DFT results

crystal	space group	system	method	remark	result	experiment
AuInSn	P4/nmm	-	HSE06	-	density of states within about 0.2 eV of the Fermi level 0.340 states/eV per atom	-
Pt7Sn	Fm-3m, no. 225	-	PET-MAD-S 1.6 (machine-learned potential)	-	energy of formation -0.2 eV per atom	-
K2AcSbSe4	P2/m, no. 10	-	r²SCAN	without LO-TO splitting	top optical phonon 165 cm⁻¹	-
Hg4ZnS4Se	R3m, no. 160	-	TASK	-	hole mass (harmonic mean over directions) 0.188 m_e	-
VMoSSe3	P3m1, no. 156	-	optB88-vdW	-	net moment 0.2 μB per atom	-
Zr6PtZn	Pm-3, no. 200	-	PBEsol	-	bulk modulus 122 GPa	-
1T-SnS2	-	uniaxial ε_[11-20] = +1.6%, ε_⊥ = 0	r2SCAN+D3(BJ)	-	energy relative to the unstrained cell 2.291 meV/atom; uniaxial stress, positive in tension 2.045 GPa	-
La2Pt4ZnAg3	C222	+2% biaxial strain in the (100) plane	PBEsol	-	density of states within about 0.2 eV of the Fermi level 0.364 states/eV per atom; energy relative to the unstrained cell 9.085 meV/atom; mean in-plane stress, positive in tension 3.573 GPa	-
Ir2CuAl	P4mm, no. 99	at the lattice parameters of Ag2CuAl	HSE03	-	density of states within about 0.2 eV of the Fermi level 0.673 states/eV per atom; mean Fermi velocity 3.874 10⁵ m/s	-
GaCl2I	P-1, no. 2	-	LDA	-	volume 29 Å³ per atom	-
Ga3InAsSb2P	Pm	-	r2SCAN+SOC	doubtful: the gap is so narrow that the bands may be inverted	hole mass (harmonic mean over directions) 0.055 m_e	-
GaAl2As3	Immm, no. 71	-	PBEsol	-	bulk modulus 86 GPa	-
zinc-blende CoN	-	P = 6 GPa	r²SCAN	-	lattice constant a 4.185 Å; density 6.611 g/cm³; mean distance to the nearest neighbour 1.812 Å; shortest distance from N to its first shell of neighbours 1.812 Å; longest distance from N to its first shell of neighbours 1.812 Å; change in volume -2.089 %	CoN (zincblende, F-43m) at ambient pressure: a = 4.297 Å
Mg4Cu3AgAl4	P2/m, no. 10	-	r²SCAN	-	density of states within about 0.4 eV of the Fermi level 0.240 states/eV per atom; highest zone-centre vibration of the computed cell 433.9 cm⁻¹; energy of mixing from MgCuAl and MgAgAl in the Imma structure 5.605 meV/atom	-
BeCd2Zn2Te5	Imm2	-	PBEsol	-	volume 29 Å³ per atom	-
Al2PSb	Pmc21	-1.2% uniaxial strain along [001]	r²SCAN	doubtful	static permittivity 11	-
LiAlSn	F-43m, no. 216	at the lattice parameters of LiAlGe	LDA	-	bulk modulus 111 GPa	-
PbLa2TiO6	R-3, no. 148	-	r2SCAN+rVV10	-	energy of formation -3.1 eV per atom	-
LuTaN2	P6_3/mmc, no. 194	-	HSE06	-	shear modulus (Hill average) 202.0 GPa; Young's modulus (Hill average) 488.2 GPa; elastic constant C11 542.0 GPa; elastic constant C12 150.5 GPa; elastic constant C13 137.8 GPa; elastic constant C33 573.4 GPa	-
In2AlP2As	Cm	-	PBEsol	doubtful	mean electronic relative permittivity 10.88; mean lattice thermal conductivity at 300 K 18.72 W/(m K); mean lattice thermal conductivity at 300 K with a single isotope of each element 18.75 W/(m K); long-wavelength refractive index (mean over directions) 3.299	-
ZnCN2	R-3m, no. 166	-2.4% (11-20) biaxial strain	PBEsol	-	energy relative to the unstrained cell 12.07 meV/atom; mean in-plane stress, positive in tension -7.326 GPa	-
Sr2TeBr2	R-3m, no. 166	under uniaxial strain of +0.75% in the [0001] direction	LDA	-	volume 35 Å³ per atom	-
Sr2CuIn3	Cm, no. 8	at the lattice parameters of Sr2AuIn3	PBEsol	-	resistivity at 300 K 55 μΩ cm	-
CaCoAgGe2	F222, no. 22	-	PET-OMat-S (machine-learned potential)	-	volume 19 Å³ per atom	-
Nb5W3	R32	-	HISS	-	computed band gap 0.0 eV	-
Sc3AsS2Se4	Cm, no. 8	under uniaxial strain of +2.25% in the [010] direction	MACE-MPA-0+D3(BJ) (machine-learned potential)	-	volume 22 Å³ per atom	-
VMo2CrO6	R3, no. 146	P = 8 GPa	HSE06	-	computed band gap 0.0 eV	-
CoNi3	R-3m	-	r2SCAN+rVV10	-	energy of formation 0.0 eV per atom	-
SrRu2O6	P-31m, no. 162	shear strain of +0.75% between the [1-100] and [0001] directions	vdW-DF3-opt2	-	lowest optical phonon at the zone centre (negative if imaginary) 101.3 cm⁻¹	-
Al3NAs2	Imm2, no. 44	-	PBEsol	-	density of states within about 0.2 eV of the Fermi level 0.040 states/eV per atom	-
TaMo2N	C2/m, no. 12	-	PBEsol	-	energy of formation -0.5 eV per atom	-
AgIn3P2Te2	P-4m2	-	PET-MAD-S 1.6 (machine-learned potential)	-	elastic constant C44 23.88 GPa; Poisson's ratio (Hill average) 0.333; longitudinal speed of sound in a polycrystal 3.788 km/s; transverse speed of sound in a polycrystal 1.895 km/s; elastic Debye temperature 204.7 K	-